Computed values

Crystal	Method	Remark	Result
Fm-3m ScSe(100) on Immm Li2PdO2(001)	r2SCAN+rVV10	this method failed a lab check: work of separation	interface separation energy 1.80 J/m²
P4/mmm PdHg(101) on Pnnm RuSb2(010)	r2SCAN+rVV10	this method failed a lab check: work of separation	interface separation energy 1.47 J/m²
tetragonal zinc tin arsenide (110) deposited on tetragonal zinc phosphide (100)	r2SCAN+rVV10	-	interface separation energy 1.50 J/m²; d_min (film–substrate) 2.37 Å; interface dipole -0.0191 eV
R-3m Ba3P2O8(0001) on P63mc AlN(11-20)	r2SCAN+rVV10	-	interface separation energy 0.662 J/m²; d_min (film–substrate) 1.91 Å; interface dipole -3.34 eV
P-3m1 Nd2O2S(01-11) on P-4m2 AlGaAs2(100) [zincblende (110)], fit 2	r2SCAN+rVV10	-	interface separation energy 1.06 J/m²; d_min (film–substrate) 1.82 Å; interface dipole -1.97 eV
fcc gold(100) deposited on tetragonal lanthanum oxychloride (001)	r2SCAN+rVV10	this method failed a lab check: work of separation	interface separation energy 0.445 J/m²
orthorhombic BaB2Se6(001) deposited on orthorhombic molybdenum trioxide (100)	r2SCAN+rVV10	-	interface separation energy 0.183 J/m²; d_min (film–substrate) 2.90 Å; interface dipole -0.814 eV
tetragonal tin(110) deposited on β-W(110), lattice match 2	r2SCAN+rVV10	-	interface separation energy 3.39 J/m²; d_min (film–substrate) 2.70 Å; Φ(film) − Φ(substrate) 0.423 eV
monoclinic hafnium trisulfide (001) deposited on cubic lutetium titanate (110)	r2SCAN+rVV10	-	interface separation energy 0.390 J/m²; d_min (film–substrate) 2.80 Å; interface dipole -0.409 eV
rutile ruthenium dioxide (101) deposited on trigonal neodymium oxyselenide (0001)	r2SCAN+rVV10	this method failed a lab check: work of separation	interface separation energy 1.73 J/m²
tetragonal Ta2Ni(101) deposited on cubic hafnium oxide (110)	r2SCAN+rVV10	this method failed a lab check: work of separation	interface separation energy 2.55 J/m²
cubic lanthanum monoselenide (100) deposited on rhombohedral KNdS2(10-14)	r2SCAN+rVV10	this method failed a lab check: work of separation	interface separation energy 1.23 J/m²
I41/amd TiO2(112) on Fm-3m SrTe(100)	r2SCAN+rVV10	-	interface separation energy 0.464 J/m²; d_min (film–substrate) 2.39 Å; interface dipole 1.02 eV
AuCu3-type TmIn3(110) deposited on chalcopyrite copper indium telluride (110)	r2SCAN+rVV10	this method failed a lab check: work of separation	interface separation energy 1.48 J/m²
cubic trivanadium silicide (111) deposited on hexagonal molybdenum disulfide (0001)	r2SCAN+rVV10	this method failed a lab check: work of separation	interface separation energy 1.89 J/m²
fcc gold(110) deposited on cubic scandium oxide (110)	r2SCAN+rVV10	this method failed a lab check: work of separation	interface separation energy 0.963 J/m²
cubic Sc3InN(100) deposited on orthorhombic ScAlN2(010) [wurtzite (10-10)]	r2SCAN+rVV10	this method failed a lab check: work of separation	interface separation energy 1.86 J/m²
hexagonal strontium(0001) deposited on cubic ruthenium aluminide (110)	r2SCAN+rVV10	-	interface separation energy 2.20 J/m²; d_min (film–substrate) 2.81 Å; Φ(film) − Φ(substrate) -1.99 eV
orthorhombic gold(III) oxide (110) deposited on tetragonal barium tungstate (001)	r2SCAN+rVV10	-	interface separation energy 0.630 J/m²; d_min (film–substrate) 1.98 Å; interface dipole 1.39 eV
L10 platinum manganese (101) deposited on rhombohedral La4Ti3O12(0001)	r2SCAN+rVV10	this method failed a lab check: work of separation	interface separation energy 1.42 J/m²
1T-PtTe2(0001) deposited on monoclinic strontium metasilicate (11-1)	r2SCAN+rVV10	this method failed a lab check: work of separation	interface separation energy 0.314 J/m²
cubic ZrRh3(100) deposited on monoclinic CuAl(001)	r2SCAN+rVV10	-	interface separation energy 5.48 J/m²; d_min (film–substrate) 2.40 Å; Φ(film) − Φ(substrate) 0.766 eV
titanium dioxide (110) [P4_2/mnm] deposited on tetragonal hafnium oxide (100)	r2SCAN+rVV10	-	interface separation energy 1.39 J/m²; d_min (film–substrate) 1.73 Å; interface dipole 1.43 eV
rhombohedral Bi4Se3(0001) deposited on cubic strontium oxide (100)	r2SCAN+rVV10	this method failed a lab check: work of separation	interface separation energy 0.379 J/m²